Simulation summary

Task: estimate the r²SCAN with spin–orbit coupling result for n-type conduction in strontium calcium phosphide Sr$_{2}$CaP$_{2}$ (space group Cmc2$_{1}$).
Answer: maximum power factor per unit relaxation time (PF/τ) for Seebeck magnitudes ≥ 100 μV/K at 300 K 3.3 ×10¹⁰ W/(m K² s) and maximum power factor per unit relaxation time (PF/τ) for Seebeck magnitudes ≥ 100 μV/K at 600 K 17 ×10¹⁰ W/(m K² s)

Q: What does r²SCAN with spin–orbit coupling give for electrons in K2HgO2 (space group I4/mmm)?
A: The peak thermoelectric power factor per relaxation time at 300 K is 18 ×10¹⁰ W/(m K² s), the peak thermoelectric power factor per relaxation time at 600 K is 35 ×10¹⁰ W/(m K² s) and the peak thermoelectric power factor per relaxation time at 900 K is 52 ×10¹⁰ W/(m K² s).

Q: What does r²SCAN with spin–orbit coupling give for valence-band holes in FK$_{3}$O$_{4}$Se (space group I4/mcm)?
A: The peak thermoelectric power factor per relaxation time at 300 K is 22 ×10¹⁰ W/(m K² s), the peak thermoelectric power factor per relaxation time at 600 K is 26 ×10¹⁰ W/(m K² s) and the peak thermoelectric power factor per relaxation time at 900 K is 24 ×10¹⁰ W/(m K² s).

Task: estimate the HSE06 with spin–orbit coupling result for n-type conduction in Al$_{2}$GeTe$_{4}$ (space group I$\bar{4}$).
Answer: maximum power factor per unit relaxation time (PF/τ) for Seebeck magnitudes ≥ 100 μV/K at 300 K 5.9 ×10¹⁰ W/(m K² s) and maximum power factor per unit relaxation time (PF/τ) for Seebeck magnitudes ≥ 100 μV/K at 600 K 20 ×10¹⁰ W/(m K² s)

Q: What does r²SCAN with spin–orbit coupling give for n-type conduction in bismuth scandium telluride BiScTe$_{3}$ (space group R3m) (remark: The undoped crystal's own electrons and holes change the coefficient by 10 μV/K or more up to 10¹⁹ per cm³ at 300 K, up to 10¹⁹ at 600 K and up to 10²⁰ at 900 K, and the second set's often at heavier doping and lower temperature too. Those values, of which some even have their sign reversed, hang on the gap, and on giving electrons and holes the same relaxation time. r2SCAN usually makes a gap too narrow. HSE06 gives these bands a gap of 0.03 eV)?
A: The peak thermoelectric power factor per relaxation time at 300 K is 2.6 ×10¹⁰ W/(m K² s), the peak thermoelectric power factor per relaxation time at 600 K is 6.9 ×10¹⁰ W/(m K² s) and the peak thermoelectric power factor per relaxation time at 900 K is 11 ×10¹⁰ W/(m K² s).

Q: What does r²SCAN with spin–orbit coupling give for valence-band holes in CuSSe$_{2}$SrY (space group Cmcm)?
A: The peak thermoelectric power factor per relaxation time at 300 K is 7.2 ×10¹⁰ W/(m K² s), the peak thermoelectric power factor per relaxation time at 600 K is 22 ×10¹⁰ W/(m K² s) and the peak thermoelectric power factor per relaxation time at 900 K is 35 ×10¹⁰ W/(m K² s).

Task: estimate the HSE06 with spin–orbit coupling result for holes in Cs2PoBr6 (space group Fm-3m).
Answer: peak thermoelectric power factor per relaxation time at 300 K 18 ×10¹⁰ W/(m K² s), peak thermoelectric power factor per relaxation time at 600 K 25 ×10¹⁰ W/(m K² s) and peak thermoelectric power factor per relaxation time at 900 K 26 ×10¹⁰ W/(m K² s)

Task: estimate the HSE06 with spin–orbit coupling result for holes in Sn2GeF8 (space group C2/m).
Answer: peak thermoelectric power factor per relaxation time at 300 K 20 ×10¹⁰ W/(m K² s), peak thermoelectric power factor per relaxation time at 600 K 24 ×10¹⁰ W/(m K² s) and peak thermoelectric power factor per relaxation time at 900 K 23 ×10¹⁰ W/(m K² s)

Q: What does r²SCAN with spin–orbit coupling give for n-type conduction in potassium manganese chromium oxide K$_{3}$MnCrO$_{8}$ (space group R3m) (remark: The undoped crystal's own electrons and holes change the coefficient by 10 μV/K or more up to 10¹⁸ per cm³ at 600 K and up to 10²⁰ at 900 K, and the second set's often at heavier doping and lower temperature too. Those values, of which some even have their sign reversed, hang on the gap, and on giving electrons and holes the same relaxation time. r2SCAN usually makes a gap too narrow. HSE06 gives these bands a gap of 2.05 eV; The electrons are so heavy that they may hop rather than move in bands, which the calculation assumes)?
A: The peak thermoelectric power factor per relaxation time at 300 K is 4.1 ×10¹⁰ W/(m K² s), the peak thermoelectric power factor per relaxation time at 600 K is 3.4 ×10¹⁰ W/(m K² s) and the peak thermoelectric power factor per relaxation time at 900 K is 2.7 ×10¹⁰ W/(m K² s).

Q: What does r²SCAN with spin–orbit coupling give for holes in AgIn3Se5 (space group P1) (remark: The undoped crystal's own electrons and holes change the coefficient by 10 μV/K or more up to 10¹⁸ per cm³ at 900 K, and the second set's often at heavier doping and lower temperature too. Those values hang on the gap, and on giving electrons and holes the same relaxation time. r2SCAN usually makes a gap too narrow. HSE06 gives these bands a gap of 1.28 eV)?
A: The maximum power factor per unit relaxation time (PF/τ) for Seebeck magnitudes ≥ 100 μV/K at 300 K is 8.6 ×10¹⁰ W/(m K² s).

Q: What does HSE06 with spin–orbit coupling give for holes in As2S5 (space group Fdd2)?
A: The peak thermoelectric power factor per relaxation time at 300 K is 12 ×10¹⁰ W/(m K² s), the peak thermoelectric power factor per relaxation time at 600 K is 20 ×10¹⁰ W/(m K² s) and the peak thermoelectric power factor per relaxation time at 900 K is 23 ×10¹⁰ W/(m K² s).

Task: estimate the HSE06 with spin–orbit coupling result for holes in SnGe2Si (space group I-42d).
Answer: maximum power factor per unit relaxation time (PF/τ) for Seebeck magnitudes ≥ 100 μV/K at 300 K 6.5 ×10¹⁰ W/(m K² s), maximum power factor per unit relaxation time (PF/τ) for Seebeck magnitudes ≥ 100 μV/K at 600 K 26 ×10¹⁰ W/(m K² s) and maximum power factor per unit relaxation time (PF/τ) for Seebeck magnitudes ≥ 100 μV/K at 900 K 55 ×10¹⁰ W/(m K² s)